Zn(C$_{2}$H$_{5}$)$_{2}$/Rh(111) with 1.9 acac nm⁻² preadsorbed, 1.57 nm² cell, acac: acetylacetonate
functional: rev-vdW-DF2
remark: an adsorbed state may be short-lived; only a state on top of the layer, and a chemisorbed one may have been missed; it may split as it lands
longest Zn-C bond length within the adsorbate: 1.96 Å
longest C-C bond length within the adsorbate: 1.54 Å